Relaxed structures from a DFT study of these cases:
- a 2-atom Pd cluster on Ir(111)
- a single Pd adatom on Ir(111)
- a 3-atom Pd cluster on Ir(111)
- a 4-atom Pd cluster on Ir(111)
- a 5-atom Pd cluster on Ir(111)
- a 6-atom Pd cluster on Ir(111)

They can include metastable forms and reference structures, such as a clean host or a free molecule. Learned potentials proposed many of the starting structures, and made any amorphous part.

A slab (Ir64Pd4), relaxed in RPBE with the first 32 atoms held:
68
Lattice="10.9924 0 0 5.4962 9.5197 0 0 0 25.4431" pbc="T T F"
Ir 1.375 0.794 2.027
Ir 4.122 0.794 2.027
Ir 6.871 0.794 2.027
Ir 9.619 0.794 2.027
Ir 2.748 3.173 2.027
Ir 5.496 3.173 2.027
Ir 8.244 3.173 2.027
Ir 10.992 3.173 2.027
Ir 4.122 5.553 2.027
Ir 6.871 5.553 2.027
Ir 9.619 5.553 2.027
Ir 12.367 5.553 2.027
Ir 5.496 7.933 2.027
Ir 8.244 7.933 2.027
Ir 10.992 7.933 2.027
Ir 13.74 7.933 2.027
Ir 2.748 1.586 4.272
Ir 5.496 1.586 4.272
Ir 8.244 1.586 4.272
Ir 10.992 1.586 4.272
Ir 4.122 3.966 4.272
Ir 6.871 3.966 4.272
Ir 9.619 3.966 4.272
Ir 12.367 3.966 4.272
Ir 5.496 6.347 4.272
Ir 8.244 6.347 4.272
Ir 10.992 6.347 4.272
Ir 13.74 6.347 4.272
Ir 6.871 8.727 4.272
Ir 9.619 8.727 4.272
Ir 12.367 8.727 4.272
Ir 15.115 8.727 4.272
Ir 2.755 0.006 6.478
Ir 5.504 0.003 6.5
Ir 8.237 0.003 6.5
Ir 10.986 0.006 6.478
Ir 4.13 2.384 6.495
Ir 6.87 2.371 6.507
Ir 9.61 2.384 6.495
Ir 12.367 2.386 6.474
Ir 5.497 4.752 6.489
Ir 8.244 4.752 6.489
Ir 10.995 4.761 6.48
Ir 13.738 4.761 6.48
Ir 6.87 7.137 6.472
Ir 9.628 7.142 6.482
Ir 12.366 7.14 6.483
Ir 15.105 7.142 6.482
Ir 1.374 0.792 8.671
Ir 4.083 0.788 8.697
Ir 6.871 0.778 8.714
Ir 9.658 0.788 8.697
Ir 2.734 3.177 8.685
Ir 5.459 3.2 8.714
Ir 8.282 3.2 8.714
Ir 11.007 3.177 8.685
Ir 12.367 5.547 8.691
Ir 4.119 5.563 8.681
Ir 6.87 5.589 8.691
Ir 9.622 5.563 8.681
Ir 5.503 7.935 8.668
Ir 8.238 7.935 8.668
Ir 10.97 7.907 8.699
Ir 13.764 7.907 8.699
Pd 5.434 1.548 10.884
Pd 8.307 1.549 10.884
Pd 6.87 3.999 10.851
Pd 12.367 8.615 10.865

A slab (Ir64Pd4), relaxed in PBEsol with the first 32 atoms held:
68
Lattice="10.834 0 0 5.417 9.3825 0 0 0 25.0764" pbc="T T F"
Ir 1.355 0.782 1.998
Ir 4.063 0.782 1.998
Ir 6.772 0.782 1.998
Ir 9.48 0.782 1.998
Ir 2.708 3.127 1.998
Ir 5.417 3.127 1.998
Ir 8.125 3.127 1.998
Ir 10.834 3.127 1.998
Ir 4.063 5.473 1.998
Ir 6.772 5.473 1.998
Ir 9.48 5.473 1.998
Ir 12.188 5.473 1.998
Ir 5.417 7.819 1.998
Ir 8.125 7.819 1.998
Ir 10.834 7.819 1.998
Ir 13.542 7.819 1.998
Ir 2.708 1.564 4.21
Ir 5.417 1.564 4.21
Ir 8.125 1.564 4.21
Ir 10.834 1.564 4.21
Ir 4.063 3.909 4.21
Ir 6.772 3.909 4.21
Ir 9.48 3.909 4.21
Ir 12.189 3.909 4.21
Ir 5.417 6.255 4.21
Ir 8.125 6.255 4.21
Ir 10.834 6.255 4.21
Ir 13.542 6.255 4.21
Ir 6.772 8.601 4.21
Ir 9.48 8.601 4.21
Ir 12.188 8.601 4.21
Ir 14.897 8.601 4.21
Ir 2.714 0.005 6.388
Ir 5.423 0.002 6.409
Ir 8.12 0.002 6.409
Ir 10.829 0.005 6.388
Ir 4.068 2.348 6.405
Ir 6.771 2.34 6.413
Ir 9.474 2.348 6.405
Ir 12.188 2.351 6.387
Ir 5.418 4.685 6.399
Ir 8.125 4.685 6.399
Ir 10.837 4.693 6.394
Ir 13.54 4.693 6.394
Ir 6.771 7.035 6.383
Ir 9.488 7.038 6.393
Ir 12.188 7.038 6.397
Ir 14.889 7.038 6.393
Ir 5.424 7.82 8.549
Ir 8.119 7.82 8.549
Ir 1.354 0.781 8.55
Ir 4.024 0.775 8.577
Ir 6.771 0.77 8.576
Ir 9.519 0.775 8.577
Ir 2.695 3.131 8.565
Ir 10.848 3.131 8.565
Ir 5.378 3.153 8.586
Ir 8.164 3.153 8.586
Ir 4.059 5.483 8.561
Ir 6.771 5.506 8.574
Ir 9.483 5.483 8.561
Ir 12.188 5.469 8.572
Ir 10.811 7.794 8.58
Ir 13.565 7.794 8.58
Pd 5.382 1.528 10.698
Pd 8.16 1.527 10.698
Pd 6.771 3.905 10.666
Pd 12.188 8.542 10.674

A slab (Ir64Pd4), relaxed in RPBE with the first 32 atoms held:
68
Lattice="10.9924 0 0 5.4962 9.5197 0 0 0 25.4431" pbc="T T F"
Ir 1.375 0.794 2.027
Ir 4.122 0.794 2.027
Ir 6.871 0.794 2.027
Ir 9.619 0.794 2.027
Ir 2.748 3.173 2.027
Ir 5.496 3.173 2.027
Ir 8.244 3.173 2.027
Ir 10.992 3.173 2.027
Ir 4.122 5.553 2.027
Ir 6.871 5.553 2.027
Ir 9.619 5.553 2.027
Ir 12.367 5.553 2.027
Ir 5.496 7.933 2.027
Ir 8.244 7.933 2.027
Ir 10.992 7.933 2.027
Ir 13.74 7.933 2.027
Ir 2.748 1.586 4.272
Ir 5.496 1.586 4.272
Ir 8.244 1.586 4.272
Ir 10.992 1.586 4.272
Ir 4.122 3.966 4.272
Ir 6.871 3.966 4.272
Ir 9.619 3.966 4.272
Ir 12.367 3.966 4.272
Ir 5.496 6.347 4.272
Ir 8.244 6.347 4.272
Ir 10.992 6.347 4.272
Ir 13.74 6.347 4.272
Ir 6.871 8.727 4.272
Ir 9.619 8.727 4.272
Ir 12.367 8.727 4.272
Ir 15.115 8.727 4.272
Ir 0.007 0.008 6.497
Ir 2.742 0.008 6.497
Ir 5.496 0.001 6.465
Ir 8.245 0 6.465
Ir 1.375 2.38 6.494
Ir 4.112 2.382 6.497
Ir 6.871 2.385 6.473
Ir 9.629 2.382 6.496
Ir 2.746 4.75 6.496
Ir 5.497 4.76 6.481
Ir 8.245 4.76 6.481
Ir 10.996 4.75 6.496
Ir 4.126 7.138 6.473
Ir 6.871 7.14 6.481
Ir 9.615 7.138 6.473
Ir 12.367 7.139 6.464
Ir 1.374 0.754 8.72
Ir 4.149 0.778 8.705
Ir 6.87 0.788 8.668
Ir 9.592 0.778 8.705
Ir 2.783 3.193 8.72
Ir 5.513 3.175 8.683
Ir 8.228 3.175 8.683
Ir 10.958 3.193 8.72
Ir 4.132 5.567 8.683
Ir 6.871 5.553 8.684
Ir 9.609 5.567 8.683
Ir 12.367 5.583 8.705
Ir 5.489 7.918 8.683
Ir 8.252 7.918 8.683
Ir 10.997 7.936 8.668
Ir 13.736 7.936 8.668
Pd 2.8 1.555 10.867
Pd 10.939 1.556 10.867
Pd 12.365 4.028 10.867
Pd 1.374 2.38 12.953

A slab (Ir64Pd4), relaxed in PBEsol with the first 32 atoms held:
68
Lattice="10.834 0 0 5.417 9.3825 0 0 0 25.0764" pbc="T T F"
Ir 1.355 0.782 1.998
Ir 4.063 0.782 1.998
Ir 6.772 0.782 1.998
Ir 9.48 0.782 1.998
Ir 2.708 3.127 1.998
Ir 5.417 3.127 1.998
Ir 8.125 3.127 1.998
Ir 10.834 3.127 1.998
Ir 4.063 5.473 1.998
Ir 6.772 5.473 1.998
Ir 9.48 5.473 1.998
Ir 12.188 5.473 1.998
Ir 5.417 7.819 1.998
Ir 8.125 7.819 1.998
Ir 10.834 7.819 1.998
Ir 13.542 7.819 1.998
Ir 2.708 1.564 4.21
Ir 5.417 1.564 4.21
Ir 8.125 1.564 4.21
Ir 10.834 1.564 4.21
Ir 4.063 3.909 4.21
Ir 6.772 3.909 4.21
Ir 9.48 3.909 4.21
Ir 12.189 3.909 4.21
Ir 5.417 6.255 4.21
Ir 8.125 6.255 4.21
Ir 10.834 6.255 4.21
Ir 13.542 6.255 4.21
Ir 6.772 8.601 4.21
Ir 9.48 8.601 4.21
Ir 12.188 8.601 4.21
Ir 14.897 8.601 4.21
Ir 0.004 0.006 6.404
Ir 2.705 0.006 6.405
Ir 5.418 0 6.376
Ir 8.125 0 6.376
Ir 1.355 2.346 6.402
Ir 4.056 2.347 6.405
Ir 9.487 2.346 6.404
Ir 6.772 2.35 6.387
Ir 2.706 4.685 6.405
Ir 5.418 4.691 6.395
Ir 8.126 4.691 6.394
Ir 10.837 4.685 6.405
Ir 4.067 7.035 6.387
Ir 6.772 7.037 6.394
Ir 9.476 7.035 6.387
Ir 12.189 7.038 6.376
Ir 6.771 0.777 8.548
Ir 10.838 7.821 8.548
Ir 13.538 7.821 8.548
Ir 1.354 0.742 8.583
Ir 4.087 0.768 8.584
Ir 9.455 0.768 8.584
Ir 2.743 3.147 8.584
Ir 5.433 3.128 8.564
Ir 8.11 3.128 8.564
Ir 10.799 3.147 8.583
Ir 4.071 5.486 8.564
Ir 6.771 5.473 8.563
Ir 9.472 5.486 8.564
Ir 12.188 5.501 8.584
Ir 5.409 7.805 8.564
Ir 8.132 7.805 8.564
Pd 2.741 1.544 10.676
Pd 10.8 1.544 10.676
Pd 12.187 3.948 10.676
Pd 1.354 2.346 12.695

A slab (Ir64Pd5), relaxed in r2SCAN+rVV10 with the first 32 atoms held:
69
Lattice="10.8442 0 0 5.4221 9.3913 0 0 0 25.1" pbc="T T F"
Ir 1.356 0.783 2
Ir 4.067 0.783 2
Ir 6.778 0.783 2
Ir 9.489 0.783 2
Ir 2.711 3.13 2
Ir 5.422 3.13 2
Ir 8.133 3.13 2
Ir 10.844 3.13 2
Ir 4.067 5.478 2
Ir 6.778 5.478 2
Ir 9.489 5.478 2
Ir 12.2 5.478 2
Ir 5.422 7.826 2
Ir 8.133 7.826 2
Ir 10.844 7.826 2
Ir 13.555 7.826 2
Ir 2.711 1.565 4.214
Ir 5.422 1.565 4.214
Ir 8.133 1.565 4.214
Ir 10.844 1.565 4.214
Ir 4.067 3.913 4.214
Ir 6.778 3.913 4.214
Ir 9.489 3.913 4.214
Ir 12.2 3.913 4.214
Ir 5.422 6.261 4.214
Ir 8.133 6.261 4.214
Ir 10.844 6.261 4.214
Ir 13.555 6.261 4.214
Ir 6.778 8.609 4.214
Ir 9.489 8.609 4.214
Ir 12.2 8.609 4.214
Ir 14.911 8.609 4.214
Ir 2.708 0.004 6.394
Ir 10.838 0.003 6.409
Ir 4.062 2.348 6.394
Ir 6.777 2.341 6.399
Ir 9.489 2.34 6.403
Ir 12.198 2.348 6.4
Ir 5.413 4.697 6.394
Ir 8.134 4.695 6.389
Ir 10.85 4.699 6.403
Ir 13.549 4.698 6.409
Ir 6.771 7.05 6.394
Ir 9.494 7.046 6.399
Ir 12.207 7.046 6.42
Ir 14.902 7.048 6.416
Ir 10.85 9.388 6.42
Ir 13.556 9.383 6.419
Ir 1.365 0.785 8.577
Ir 4.053 0.791 8.573
Ir 6.743 0.816 8.593
Ir 9.524 0.807 8.594
Ir 2.714 3.119 8.578
Ir 5.415 3.139 8.568
Ir 10.843 3.13 8.579
Ir 8.127 3.161 8.574
Ir 4.091 5.449 8.583
Ir 12.196 5.435 8.594
Ir 6.779 5.478 8.556
Ir 9.459 5.468 8.575
Ir 5.459 7.819 8.583
Ir 8.122 7.828 8.568
Ir 10.798 7.84 8.593
Ir 13.563 7.821 8.597
Pd 8.151 1.584 10.688
Pd 10.837 6.236 10.688
Pd 13.617 6.212 10.725
Pd 14.982 8.579 10.725
Pd 12.195 8.611 10.757

A slab (Ir64Pd5), relaxed in r2SCAN+rVV10 with the first 32 atoms held:
69
Lattice="10.8442 0 0 5.4221 9.3913 0 0 0 25.1" pbc="T T F"
Ir 1.356 0.783 2
Ir 4.067 0.783 2
Ir 6.778 0.783 2
Ir 9.489 0.783 2
Ir 2.711 3.13 2
Ir 5.422 3.13 2
Ir 8.133 3.13 2
Ir 10.844 3.13 2
Ir 4.067 5.478 2
Ir 6.778 5.478 2
Ir 9.489 5.478 2
Ir 12.2 5.478 2
Ir 5.422 7.826 2
Ir 8.133 7.826 2
Ir 10.844 7.826 2
Ir 13.555 7.826 2
Ir 2.711 1.565 4.214
Ir 5.422 1.565 4.214
Ir 8.133 1.565 4.214
Ir 10.844 1.565 4.214
Ir 4.067 3.913 4.214
Ir 6.778 3.913 4.214
Ir 9.489 3.913 4.214
Ir 12.2 3.913 4.214
Ir 5.422 6.261 4.214
Ir 8.133 6.261 4.214
Ir 10.844 6.261 4.214
Ir 13.555 6.261 4.214
Ir 6.778 8.609 4.214
Ir 9.489 8.609 4.214
Ir 12.2 8.609 4.214
Ir 14.911 8.609 4.214
Ir 8.135 0.002 6.411
Ir 10.84 0.001 6.411
Ir 6.785 2.347 6.402
Ir 9.488 2.348 6.404
Ir 12.191 2.347 6.402
Ir 4.065 2.353 6.389
Ir 5.423 4.696 6.406
Ir 8.13 4.693 6.41
Ir 10.847 4.693 6.41
Ir 13.554 4.695 6.406
Ir 4.065 7.042 6.396
Ir 6.773 7.041 6.394
Ir 9.487 7.031 6.405
Ir 12.202 7.041 6.395
Ir 8.134 9.382 6.386
Ir 10.842 9.383 6.386
Ir 9.49 0.748 8.6
Ir 1.379 0.766 8.591
Ir 4.068 0.782 8.562
Ir 6.757 0.767 8.594
Ir 2.731 3.125 8.578
Ir 5.404 3.126 8.578
Ir 8.11 3.124 8.554
Ir 10.867 3.123 8.553
Ir 4.067 5.478 8.576
Ir 6.753 5.501 8.597
Ir 9.489 5.513 8.593
Ir 12.224 5.5 8.599
Ir 5.427 7.817 8.577
Ir 8.133 7.838 8.566
Ir 10.846 7.838 8.565
Ir 13.55 7.817 8.576
Pd 8.104 1.651 10.698
Pd 10.875 1.651 10.697
Pd 8.101 4.552 10.695
Pd 10.879 4.551 10.696
Pd 9.489 3.11 12.393

A slab (Ir64Pd5), relaxed in RPBE with the first 32 atoms held:
69
Lattice="10.9924 0 0 5.4962 9.5197 0 0 0 25.4431" pbc="T T F"
Ir 1.375 0.794 2.027
Ir 4.122 0.794 2.027
Ir 6.871 0.794 2.027
Ir 9.619 0.794 2.027
Ir 2.748 3.173 2.027
Ir 5.496 3.173 2.027
Ir 8.244 3.173 2.027
Ir 10.992 3.173 2.027
Ir 4.122 5.553 2.027
Ir 6.871 5.553 2.027
Ir 9.619 5.553 2.027
Ir 12.367 5.553 2.027
Ir 5.496 7.933 2.027
Ir 8.244 7.933 2.027
Ir 10.992 7.933 2.027
Ir 13.74 7.933 2.027
Ir 2.748 1.586 4.272
Ir 5.496 1.586 4.272
Ir 8.244 1.586 4.272
Ir 10.992 1.586 4.272
Ir 4.122 3.966 4.272
Ir 6.871 3.966 4.272
Ir 9.619 3.966 4.272
Ir 12.367 3.966 4.272
Ir 5.496 6.347 4.272
Ir 8.244 6.347 4.272
Ir 10.992 6.347 4.272
Ir 13.74 6.347 4.272
Ir 6.871 8.727 4.272
Ir 9.619 8.727 4.272
Ir 12.367 8.727 4.272
Ir 15.115 8.727 4.272
Ir 2.746 0.004 6.475
Ir 10.985 0.004 6.494
Ir 4.118 2.38 6.475
Ir 6.871 2.372 6.483
Ir 9.618 2.371 6.488
Ir 12.366 2.381 6.481
Ir 5.487 4.762 6.477
Ir 8.247 4.759 6.474
Ir 11 4.764 6.488
Ir 13.734 4.765 6.494
Ir 6.863 7.147 6.477
Ir 9.626 7.143 6.483
Ir 12.376 7.144 6.508
Ir 15.105 7.145 6.503
Ir 11.001 9.515 6.507
Ir 13.742 9.51 6.508
Ir 1.387 0.796 8.687
Ir 4.106 0.803 8.682
Ir 6.834 0.828 8.71
Ir 9.656 0.819 8.712
Ir 2.752 3.161 8.686
Ir 5.489 3.182 8.676
Ir 8.238 3.205 8.687
Ir 10.994 3.173 8.688
Ir 4.147 5.523 8.696
Ir 9.588 5.543 8.687
Ir 12.363 5.508 8.712
Ir 6.872 5.552 8.665
Ir 5.535 7.926 8.696
Ir 8.233 7.935 8.676
Ir 10.944 7.947 8.711
Ir 13.752 7.927 8.719
Pd 8.26 1.62 10.848
Pd 10.972 6.316 10.848
Pd 13.805 6.28 10.89
Pd 12.357 8.732 10.92
Pd 15.204 8.704 10.89

A slab (Ir64Pd5), relaxed in PBEsol with the first 32 atoms held:
69
Lattice="10.834 0 0 5.417 9.3825 0 0 0 25.0764" pbc="T T F"
Ir 1.355 0.782 1.998
Ir 4.063 0.782 1.998
Ir 6.772 0.782 1.998
Ir 9.48 0.782 1.998
Ir 2.708 3.127 1.998
Ir 5.417 3.127 1.998
Ir 8.125 3.127 1.998
Ir 10.834 3.127 1.998
Ir 4.063 5.473 1.998
Ir 6.772 5.473 1.998
Ir 9.48 5.473 1.998
Ir 12.188 5.473 1.998
Ir 5.417 7.819 1.998
Ir 8.125 7.819 1.998
Ir 10.834 7.819 1.998
Ir 13.542 7.819 1.998
Ir 2.708 1.564 4.21
Ir 5.417 1.564 4.21
Ir 8.125 1.564 4.21
Ir 10.834 1.564 4.21
Ir 4.063 3.909 4.21
Ir 6.772 3.909 4.21
Ir 9.48 3.909 4.21
Ir 12.189 3.909 4.21
Ir 5.417 6.255 4.21
Ir 8.125 6.255 4.21
Ir 10.834 6.255 4.21
Ir 13.542 6.255 4.21
Ir 6.772 8.601 4.21
Ir 9.48 8.601 4.21
Ir 12.188 8.601 4.21
Ir 14.897 8.601 4.21
Ir 2.706 0.004 6.389
Ir 10.829 0.002 6.405
Ir 4.058 2.346 6.388
Ir 6.772 2.34 6.394
Ir 9.479 2.339 6.398
Ir 12.187 2.346 6.396
Ir 5.41 4.693 6.388
Ir 8.127 4.691 6.384
Ir 10.839 4.695 6.398
Ir 13.538 4.695 6.405
Ir 6.766 7.043 6.388
Ir 9.485 7.039 6.394
Ir 12.195 7.039 6.415
Ir 14.89 7.041 6.412
Ir 10.84 9.379 6.413
Ir 13.544 9.376 6.415
Ir 6.773 5.472 8.546
Ir 1.366 0.784 8.567
Ir 4.047 0.791 8.561
Ir 6.733 0.814 8.584
Ir 9.518 0.806 8.585
Ir 2.713 3.117 8.567
Ir 5.41 3.136 8.557
Ir 10.834 3.128 8.57
Ir 8.119 3.156 8.57
Ir 4.088 5.444 8.578
Ir 12.187 5.428 8.585
Ir 9.452 5.464 8.57
Ir 5.455 7.811 8.578
Ir 8.115 7.82 8.557
Ir 10.787 7.836 8.584
Ir 13.55 7.814 8.58
Pd 8.138 1.561 10.668
Pd 10.843 6.245 10.668
Pd 13.594 6.225 10.704
Pd 12.19 8.6 10.736
Pd 14.949 8.571 10.704

A slab (Ir64Pd5), relaxed in RPBE with the first 32 atoms held:
69
Lattice="10.9924 0 0 5.4962 9.5197 0 0 0 25.4431" pbc="T T F"
Ir 1.375 0.794 2.027
Ir 4.122 0.794 2.027
Ir 6.871 0.794 2.027
Ir 9.619 0.794 2.027
Ir 2.748 3.173 2.027
Ir 5.496 3.173 2.027
Ir 8.244 3.173 2.027
Ir 10.992 3.173 2.027
Ir 4.122 5.553 2.027
Ir 6.871 5.553 2.027
Ir 9.619 5.553 2.027
Ir 12.367 5.553 2.027
Ir 5.496 7.933 2.027
Ir 8.244 7.933 2.027
Ir 10.992 7.933 2.027
Ir 13.74 7.933 2.027
Ir 2.748 1.586 4.272
Ir 5.496 1.586 4.272
Ir 8.244 1.586 4.272
Ir 10.992 1.586 4.272
Ir 4.122 3.966 4.272
Ir 6.871 3.966 4.272
Ir 9.619 3.966 4.272
Ir 12.367 3.966 4.272
Ir 5.496 6.347 4.272
Ir 8.244 6.347 4.272
Ir 10.992 6.347 4.272
Ir 13.74 6.347 4.272
Ir 6.871 8.727 4.272
Ir 9.619 8.727 4.272
Ir 12.367 8.727 4.272
Ir 15.115 8.727 4.272
Ir 8.249 0.004 6.496
Ir 10.989 0.004 6.496
Ir 4.123 2.386 6.471
Ir 6.881 2.381 6.488
Ir 9.619 2.383 6.495
Ir 12.357 2.382 6.488
Ir 5.498 4.761 6.49
Ir 8.243 4.756 6.497
Ir 10.995 4.756 6.497
Ir 13.74 4.761 6.49
Ir 4.122 7.14 6.478
Ir 6.868 7.137 6.478
Ir 9.619 7.127 6.49
Ir 12.37 7.137 6.478
Ir 8.245 9.512 6.469
Ir 10.993 9.512 6.469
Ir 1.396 0.776 8.709
Ir 4.122 0.791 8.671
Ir 6.849 0.776 8.708
Ir 9.619 0.756 8.72
Ir 2.771 3.168 8.687
Ir 5.473 3.168 8.686
Ir 8.217 3.166 8.676
Ir 11.019 3.166 8.676
Ir 4.122 5.553 8.685
Ir 6.845 5.576 8.714
Ir 9.619 5.59 8.713
Ir 12.392 5.576 8.713
Ir 5.502 7.922 8.684
Ir 8.243 7.947 8.674
Ir 10.994 7.947 8.675
Ir 13.736 7.922 8.684
Pd 8.212 1.67 10.87
Pd 11.025 1.67 10.871
Pd 8.21 4.616 10.867
Pd 11.029 4.615 10.867
Pd 9.618 3.153 12.637

A slab (Ir64Pd5), relaxed in PBEsol with the first 32 atoms held:
69
Lattice="10.834 0 0 5.417 9.3825 0 0 0 25.0764" pbc="T T F"
Ir 1.355 0.782 1.998
Ir 4.063 0.782 1.998
Ir 6.772 0.782 1.998
Ir 9.48 0.782 1.998
Ir 2.708 3.127 1.998
Ir 5.417 3.127 1.998
Ir 8.125 3.127 1.998
Ir 10.834 3.127 1.998
Ir 4.063 5.473 1.998
Ir 6.772 5.473 1.998
Ir 9.48 5.473 1.998
Ir 12.188 5.473 1.998
Ir 5.417 7.819 1.998
Ir 8.125 7.819 1.998
Ir 10.834 7.819 1.998
Ir 13.542 7.819 1.998
Ir 2.708 1.564 4.21
Ir 5.417 1.564 4.21
Ir 8.125 1.564 4.21
Ir 10.834 1.564 4.21
Ir 4.063 3.909 4.21
Ir 6.772 3.909 4.21
Ir 9.48 3.909 4.21
Ir 12.189 3.909 4.21
Ir 5.417 6.255 4.21
Ir 8.125 6.255 4.21
Ir 10.834 6.255 4.21
Ir 13.542 6.255 4.21
Ir 6.772 8.601 4.21
Ir 9.48 8.601 4.21
Ir 12.188 8.601 4.21
Ir 14.897 8.601 4.21
Ir 8.128 0.002 6.405
Ir 10.832 0.003 6.405
Ir 6.778 2.346 6.398
Ir 9.48 2.346 6.399
Ir 12.183 2.346 6.398
Ir 4.063 2.352 6.386
Ir 5.419 4.692 6.403
Ir 8.124 4.69 6.403
Ir 10.836 4.69 6.403
Ir 13.541 4.692 6.403
Ir 4.064 7.036 6.392
Ir 6.769 7.034 6.391
Ir 9.48 7.029 6.399
Ir 12.191 7.035 6.391
Ir 8.127 9.376 6.381
Ir 10.833 9.375 6.381
Ir 8.102 3.119 8.538
Ir 10.857 3.119 8.538
Ir 9.479 0.744 8.589
Ir 1.372 0.766 8.589
Ir 4.062 0.779 8.553
Ir 6.752 0.766 8.588
Ir 2.728 3.122 8.57
Ir 5.397 3.122 8.57
Ir 4.063 5.473 8.566
Ir 6.748 5.493 8.594
Ir 9.48 5.512 8.584
Ir 12.211 5.493 8.594
Ir 5.422 7.807 8.566
Ir 8.124 7.832 8.556
Ir 10.835 7.832 8.556
Ir 13.538 7.807 8.566
Pd 8.11 1.663 10.68
Pd 10.848 1.663 10.68
Pd 8.108 4.531 10.675
Pd 10.852 4.531 10.676
Pd 9.479 3.107 12.382

A slab (Ir64Pd6), relaxed in r2SCAN+rVV10 with the first 32 atoms held:
70
Lattice="10.8442 0 0 5.4221 9.3913 0 0 0 25.1" pbc="T T F"
Ir 1.356 0.783 2
Ir 4.067 0.783 2
Ir 6.778 0.783 2
Ir 9.489 0.783 2
Ir 2.711 3.13 2
Ir 5.422 3.13 2
Ir 8.133 3.13 2
Ir 10.844 3.13 2
Ir 4.067 5.478 2
Ir 6.778 5.478 2
Ir 9.489 5.478 2
Ir 12.2 5.478 2
Ir 5.422 7.826 2
Ir 8.133 7.826 2
Ir 10.844 7.826 2
Ir 13.555 7.826 2
Ir 2.711 1.565 4.214
Ir 5.422 1.565 4.214
Ir 8.133 1.565 4.214
Ir 10.844 1.565 4.214
Ir 4.067 3.913 4.214
Ir 6.778 3.913 4.214
Ir 9.489 3.913 4.214
Ir 12.2 3.913 4.214
Ir 5.422 6.261 4.214
Ir 8.133 6.261 4.214
Ir 10.844 6.261 4.214
Ir 13.555 6.261 4.214
Ir 6.778 8.609 4.214
Ir 9.489 8.609 4.214
Ir 12.2 8.609 4.214
Ir 14.911 8.609 4.214
Ir 1.354 2.347 6.388
Ir 9.481 2.35 6.398
Ir 4.072 2.35 6.398
Ir 6.777 2.353 6.419
Ir 2.716 4.699 6.398
Ir 5.43 4.7 6.424
Ir 8.123 4.699 6.422
Ir 10.837 4.699 6.399
Ir 4.071 7.04 6.419
Ir 6.776 7.033 6.422
Ir 9.481 7.039 6.419
Ir 12.198 7.044 6.395
Ir 5.42 9.384 6.398
Ir 8.133 9.384 6.399
Ir 10.844 9.39 6.395
Ir 13.553 9.39 6.396
Ir 1.357 0.811 8.571
Ir 4.07 0.781 8.576
Ir 6.778 0.768 8.575
Ir 9.487 0.782 8.577
Ir 2.687 3.117 8.572
Ir 5.413 3.084 8.592
Ir 8.142 3.084 8.591
Ir 10.869 3.117 8.571
Ir 4.022 5.494 8.592
Ir 6.777 5.478 8.602
Ir 9.532 5.493 8.591
Ir 12.2 5.482 8.576
Ir 10.855 7.832 8.574
Ir 13.543 7.834 8.575
Ir 5.386 7.857 8.591
Ir 8.168 7.856 8.591
Pd 4.043 3.899 10.688
Pd 9.512 3.899 10.688
Pd 6.777 8.635 10.688
Pd 6.778 3.883 10.763
Pd 5.396 6.276 10.763
Pd 8.159 6.276 10.762

A slab (Ir64Pd6), relaxed in r2SCAN+rVV10 with the first 32 atoms held:
70
Lattice="10.8442 0 0 5.4221 9.3913 0 0 0 25.1" pbc="T T F"
Ir 1.356 0.783 2
Ir 4.067 0.783 2
Ir 6.778 0.783 2
Ir 9.489 0.783 2
Ir 2.711 3.13 2
Ir 5.422 3.13 2
Ir 8.133 3.13 2
Ir 10.844 3.13 2
Ir 4.067 5.478 2
Ir 6.778 5.478 2
Ir 9.489 5.478 2
Ir 12.2 5.478 2
Ir 5.422 7.826 2
Ir 8.133 7.826 2
Ir 10.844 7.826 2
Ir 13.555 7.826 2
Ir 2.711 1.565 4.214
Ir 5.422 1.565 4.214
Ir 8.133 1.565 4.214
Ir 10.844 1.565 4.214
Ir 4.067 3.913 4.214
Ir 6.778 3.913 4.214
Ir 9.489 3.913 4.214
Ir 12.2 3.913 4.214
Ir 5.422 6.261 4.214
Ir 8.133 6.261 4.214
Ir 10.844 6.261 4.214
Ir 13.555 6.261 4.214
Ir 6.778 8.609 4.214
Ir 9.489 8.609 4.214
Ir 12.2 8.609 4.214
Ir 14.911 8.609 4.214
Ir 2.705 0.004 6.397
Ir 10.841 0.001 6.4
Ir 4.068 2.338 6.39
Ir 6.784 2.344 6.397
Ir 9.494 2.35 6.41
Ir 12.197 2.353 6.412
Ir 2.711 4.694 6.406
Ir 5.43 4.697 6.39
Ir 8.14 4.695 6.403
Ir 10.851 4.699 6.419
Ir 6.771 7.045 6.397
Ir 9.483 7.046 6.404
Ir 12.2 7.035 6.418
Ir 14.904 7.041 6.411
Ir 10.847 9.384 6.403
Ir 13.555 9.384 6.41
Ir 1.356 0.784 8.58
Ir 4.064 0.796 8.575
Ir 6.778 0.794 8.605
Ir 9.483 0.785 8.582
Ir 2.744 3.1 8.583
Ir 5.428 3.129 8.561
Ir 8.127 3.126 8.606
Ir 10.84 3.099 8.601
Ir 4.109 5.466 8.582
Ir 6.766 5.475 8.574
Ir 9.466 5.492 8.553
Ir 12.214 5.47 8.59
Ir 5.422 7.824 8.58
Ir 10.823 7.839 8.553
Ir 13.579 7.846 8.602
Ir 8.082 7.858 8.571
Pd 12.291 3.861 10.708
Pd 9.578 4.156 10.726
Pd 13.648 6.208 10.708
Pd 9.452 7.065 10.655
Pd 12.036 8.411 10.726
Pd 11.354 5.968 11.99
